DFT results

compound, space group, functional, computed band gap [eV]
MnFe, Cmmm, LDA+SOC, 0.00